DFT results

| formula | space group | case | method | remark | electron affinity χ [eV] |
|---|---|---|---|---|---|
| Rb$_2$Cs$_3$I$_5$ | - | (100) film, around 8 Å thick, {211} surface in the parent cubic setting, substitutional Na on the outermost Cs sites | DFT-LDA | - | 2.46 |
| NbMoVS$_6$ | - | sheet | HISS | - | 5.90 |
| monoclinic CuCsAs | C2/m, no. 12 | (010) slab, 4.1 Å thick | r²SCAN | - | 2.69 |
| rhombohedral TaLa$_2$LiO$_6$ | R-3, no. 148 | (11-20) slab, 8.5 Å thick | HISS+SOC | doubtful: the cells may differ in a second way, such as a distortion that only some of them made, so their differences needn't come from the stated change | 2.00 |
| orthorhombic ZnSn$_2$O$_3$ | Pmmn, no. 59 | sheet, 1 ML | DFT-LDA | - | 2.74 |
| orthorhombic CrSbS$_3$ | Pnma, no. 62 | (001) slab, 6.3 Å thick | r2SCAN+rVV10 | - | 3.97 |
| monoclinic Bi$_2$SO$_6$ | C2/c, no. 15 | (001) slab, 15.6 Å thick | r²SCAN | - | 2.32 |
| orthorhombic NiRb$_2$As$_2$ | Cmcm, no. 63 | (100) slab, 6.8 Å thick | r²SCAN | - | 1.10 |